DFT results

PbTiGeO5 (C2/c, #15) | r²SCAN0 | theoretical E_gap 4.11 eV
Ta2Nb2MoP5 (P-6m2, #187), -2.25% uniaxial strain parallel to [11-20] | DFT (r2SCAN) | theoretical E_gap 0.00 eV
Sc2Se2Te (Immm, #71), +0.5% isotropic strain within the (001) plane | DFT (LDA) | theoretical E_gap 0.26 eV
C6H8B2Se4 (P-1, #2) | rVV10 | theoretical E_gap 1.97 eV